First-principles data

Within HSEsol, ordered Sn$_{2.25}$Si$_{0.75}$O$_{4}$ in C222 (biaxial ε$_{∥}$ = +3%, (001) plane) is found to have a computed lowest direct band-gap energy E$_{dir}$ of 2.455 eV.
palladium monosilicide in P2$_{1}$3 (at the lattice parameters of CoSi) was studied in PW91, where its mean density of states in a window of roughly ±0.2 eV centred on E$_{F}$ equals 0.295 states/eV per atom.